{"formula": "ordered Hf0.5Ti0.5Ag5", "sg": "I4/mmm, tetragonal", "xc": "r2SCAN", "density [g/cm3]": 10.29, "mean distance to the closest neighbouring atom [Å]": 2.898, "lattice parameter a [Å]": 4.140, "lattice constant c [Å]": 24.58, "avg. distance from Hf to its 12 NNs [Å]": 2.939, "avg. distance from Ti to its 12 NNs [Å]": 2.939}